## InNTi2(11-20) surface [#166], d_slab = 9.2 Å
v2-sregTM results
work function φ: 3.72 eV

## Ag5Al6(100) surface [#12], d_slab = 9.3 Å
HSE06 results
work function φ: 4.11 eV

## SrCa2Au [P4mm], (110) surface, 10.6 Å film
r²SCAN results
work function φ: 2.73 eV

## Rh8V, (100)-oriented slab, approximately 8 Å thick, {110} in cubic notation, with nickel replacing the outermost rhodium
LDA results
remark: doubtful
work function φ: 4.51 eV

## Au2BaGaMg(100) surface [#119], d_slab = 8.9 Å
vdW-DF-C09 results
work function φ: 2.81 eV

## CuFe2Rh3(10-10) surface [#164], d_slab = 3.6 Å
r²SCAN results
work function φ: 4.48 eV

## AlCu2IrSc4(10-10) surface [#166], d_slab = 6.6 Å
HSE06 results
work function φ: 3.51 eV

## GeO, F at the O position in a sheet, 1 in every 16 substituted
HSE06 results
remark: doubtful
work function φ: 4.37 eV